{"formula": "AlZn₂Au₈", "sg": "C2/m", "xc": "PBEsol", "density of states within about 0.4 eV of the Fermi level [states/eV per atom]": 0.269}
{"formula": "pyrite-type palladium diselenide", "xc": "PBEsol", "density of states within about 0.4 eV of the Fermi level [states/eV per atom]": 0.565}
{"formula": "In₆AgZnAu₄Y₄La₂", "sg": "Imm2", "xc": "HSE06", "density of states within about 0.4 eV of the Fermi level [states/eV per atom]": 0.359}
{"formula": "Fe₃MoB₄", "sg": "Cc", "xc": "optPBE-vdW", "density of states within about 0.4 eV of the Fermi level [states/eV per atom]": 0.771, "spin polarisation near the Fermi level [%]": -36.94, "largest spin moment on one atom [μB]": 1.705}